First-principles data

Compound  Symmetry  System  Theory  Remark  Valence band maximum below the vacuum level [eV]  expt.
yttrium tantalate (100) surface  P2_1, No. 4  10.2 Å thick  DFT-PBEsol  -  6.82  -
wurtzite zinc(II) selenide (11-20) surface  P6_3mc, No. 186  4.0 Å thick  DFT (LDA)  -  6.19  ZnSe (F-43m): ionisation energy = 6.7 eV (sum of band gap and electron affinity)
Al4Te2SeS  -  sheet  DFT-HSE06  doubtful  5.45  -
Bi2SeS2  Pm, No. 6  freestanding sheet, 2-layer stack  PBE+D3(BJ)  doubtful  6.08  -
SnSiGe2  R3m  (11-20) surface, 8.4 Å film, hydrogen-capped  DFT (LDA)  -  4.65  -
CaBiS2F  -  freestanding sheet  DFT-PBE  -  5.03  -
AgCuF4  P2_1/c, No. 14  freestanding sheet, 1 ML  PBE+D3(BJ)  -  7.34  -
In3Al2GaP3As3 (010) surface  Cm, No. 8  12.3 Å thick  DFT (LDA)  -  5.32  -